Calculated properties

1. Al6 Co1 Ga2 (space group P-62m, #189): r²SCAN+rVV10 E_form -0.12 eV atom⁻¹
2. Ga3 Pt2 Y2 (space group C2/m, #12): rVV10 (remark: doubtful: it includes the strain energy of another functional's geometry) E_form -0.87 eV atom⁻¹